Compound, Case, Theory, Remark, Result
InAs on (001) GaSb with P substitution for Sb at the interface, impurity sheet density 1.33×10¹⁴ cm⁻², DFT (r2SCAN), -, segregation energy from bulk GaSb -0.12 eV; shift in band alignment of InAs with respect to GaSb 0.02 eV
Co_Ti at the C54-TiSi2(010)/Si(001) interface, impurity sheet density 1.35×10¹⁴ cm⁻², DFT (r2SCAN), another sort of site lies lower; the contact is strongly strained; an idealized interface; this method failed its lab check, interface segregation energy relative to bulk C54-TiSi2 -1.16 eV
C incorporated on Ge or Si sites at the boundary between the Si0.75Ge0.25 layer and the underlying Si(110), impurity sheet density 1.19×10¹⁴ cm⁻², hybrid DFT (HSE06), the alloy is an ordered stand-in, energy of segregation from the silicon interior to the interface -0.07 eV; segregation energy from bulk Si0.75Ge0.25 -0.03 eV; solute partitioning energy from silicon into Si0.75Ge0.25 -0.04 eV; change in the band discontinuities (Si0.75Ge0.25 minus silicon) -0.01 eV
Sn_Ge or Sn_Si at the interface between Si and the Si0.75Ge0.25(001) substrate, impurity sheet density 1.66×10¹⁴ cm⁻², DFT (r2SCAN), the alloy is an ordered stand-in, segregation energy from bulk Si0.75Ge0.25 -0.01 eV; energy of segregation from the silicon interior to the interface -0.02 eV; energy of transfer from bulk Si0.75Ge0.25 to bulk silicon 0.01 eV; change in the band offsets of Si relative to Si0.75Ge0.25 0.00 eV
"NiSi2(001) film on Si(001) substrate, La on the Ni site at the interface", impurity sheet density 1.69×10¹⁴ cm⁻², DFT (r2SCAN), another sort of site lies lower; a lone dopant may differ; an idealized interface; this method failed its lab check, segregation energy from bulk NiSi2 -3.32 eV
O_i at the NiGe(001)/Ge(001) interface, impurity sheet density 1.03×10¹⁴ cm⁻², DFT (r2SCAN), another sort of site lies lower; the contact is strongly strained; an idealized interface; this method failed its lab check, energy of segregation from the germanium interior to the interface -0.98 eV; segregation energy from bulk NiGe -2.15 eV; solute partitioning energy from germanium into NiGe 1.17 eV
Sn in place of Al or In at the interface of In0.5Al0.5As on InP(001), 0.72×10¹⁴ per cm², DFT (r2SCAN), -, segregation energy from bulk InP -0.07 eV; segregation energy from bulk In0.5Al0.5As -0.02 eV
O in place of As at the interface of Pd(001) on GaAs(001), 1.56×10¹⁴ per cm², hybrid DFT (HSE06), an idealized interface; the same calculation in r2SCAN failed its lab check on Si and Ge, segregation energy from bulk GaAs -1.59 eV
PtSi(110)/Si(111) junction with Ni replacing Pt at the interface, impurity sheet density 1.3×10¹⁴ cm⁻², hybrid DFT (HSE06), an idealized interface; the same calculation in r2SCAN failed its lab check, segregation energy from bulk PtSi 0.15 eV; change in the conduction-band Schottky barrier with dopant segregation (doped − undoped) 0.01 eV
HfN(111)/GaN(0001) contact with Zn_Ga at the interface, impurity sheet density 0.71×10¹⁴ cm⁻², DFT (r2SCAN), another sort of site lies lower; the reference site may not be converged; an idealized interface; this method failed its lab check on Si and Ge, segregation energy from bulk GaN -0.45 eV
S in place of Si at the interface of TiSi(101) on Si(001), 0.84×10¹⁴ per cm², DFT (r2SCAN), a nearly equal site gives another shift; an idealized interface; this method failed its lab check, energy of segregation from the silicon interior to the interface -2.13 eV; segregation energy from bulk TiSi -0.45 eV; change in the conduction-band Schottky barrier with dopant segregation (doped − undoped) -0.01 eV
interstitial H at the TiSi(111)/Si(001) interface, impurity sheet density 0.56×10¹⁴ cm⁻², DFT (r2SCAN), an idealized interface; this method failed its lab check, energy of segregation from the silicon interior to the interface -1.99 eV; segregation energy from bulk TiSi -0.52 eV; change in the conduction-band Schottky barrier with dopant segregation (doped − undoped) -0.03 eV
In incorporated on Ge or Si sites at the boundary between the Si0.75Ge0.25 layer and the underlying Si(001), impurity sheet density 1.69×10¹⁴ cm⁻², hybrid DFT (HSE06), the alloy is an ordered stand-in, energy of segregation from the silicon interior to the interface -0.19 eV; segregation energy from bulk Si0.75Ge0.25 0.04 eV; solute partitioning energy from silicon into Si0.75Ge0.25 -0.24 eV
substitutional Be on the Ga or In site at the In0.5Ga0.5As/InP(001) heterointerface, impurity sheet density 1.43×10¹⁴ cm⁻², DFT (r2SCAN), -, segregation energy from bulk InP -0.25 eV; segregation energy from bulk In0.5Ga0.5As 0.01 eV; ΔE for solute transfer (bulk InP → bulk In0.5Ga0.5As) -0.27 eV
Ga in place of Si at the interface of Pt2Si(001) on Si(001), 1.69×10¹⁴ per cm², DFT (r2SCAN), another sort of site lies lower; the contact is strongly strained; an idealized interface; this method failed its lab check, energy of segregation from the silicon interior to the interface -0.67 eV; segregation energy from bulk Pt2Si -0.56 eV; solute partitioning energy from silicon into Pt2Si -0.11 eV
"platinum contact on GaAs, Pt(001)/GaAs(001), with germanium on the gallium site at the interface", impurity sheet density 1.56×10¹⁴ cm⁻², hybrid DFT (HSE06), the reference site may not be converged; an idealized interface; the same calculation in r2SCAN failed its lab check on Si and Ge, segregation energy from bulk GaAs -1.32 eV
substitutional Mg on the Al or Ga site at the AlAs/GaAs(001) heterointerface, impurity sheet density 1.56×10¹⁴ cm⁻², hybrid DFT (HSE06), -, segregation energy from bulk GaAs 0.04 eV; segregation energy from bulk AlAs -0.09 eV; ΔE for solute transfer (bulk GaAs → bulk AlAs) 0.13 eV
MoSi2(110)/Si(001) junction with Ti replacing Mo at the interface, impurity sheet density 1.12×10¹⁴ cm⁻², hybrid DFT (HSE06), another sort of site lies lower; an idealized interface; the same calculation in r2SCAN failed its lab check, segregation energy from bulk MoSi2 -0.49 eV; change in the conduction-band Schottky barrier with dopant segregation (doped − undoped) -0.06 eV
interfacial Al_Si in the rough model of SiO2 on Si(001), impurity sheet density 1.69×10¹⁴ cm⁻², DFT (r2SCAN), a nearly equal site gives another shift; an idealized interface; this method failed its lab check, energy of segregation from the silicon interior to the interface -0.93 eV
TiN(111)/4H-SiC(0001) interface with Pt substituted for Ti, impurity sheet density 3.05×10¹⁴ cm⁻², DFT (r2SCAN), the contact is strongly strained; a lone dopant may differ; an idealized interface; this method failed its lab check on Si and Ge, segregation energy from bulk TiN -0.10 eV
"substitutional B at the SiO2/Si(111) interface, Si site, graded interface model", impurity sheet density 1.95×10¹⁴ cm⁻², DFT (r2SCAN), a nearly equal site gives another shift; an idealized interface; this method failed its lab check, energy of segregation from the silicon interior to the interface -0.12 eV
InAs on (001) GaSb with B substitution for Ga at the interface, impurity sheet density 1.33×10¹⁴ cm⁻², DFT (r2SCAN), -, segregation energy from bulk GaSb 0.00 eV; shift in band alignment of InAs with respect to GaSb 0.00 eV
Zr in place of Ti at the interface of Ti5Si3(10-11) on Si(001), 0.56×10¹⁴ per cm², DFT (r2SCAN), the contact is strongly strained; an idealized interface; this method failed its lab check, segregation energy from bulk Ti5Si3 -0.32 eV
GaP on Si(001) with C incorporated on Si sites at the interface, impurity sheet density 0.84×10¹⁴ cm⁻², DFT (r2SCAN), -, energy of segregation from the silicon interior to the interface -0.40 eV; change in the band discontinuities (GaP minus silicon) 0.02 eV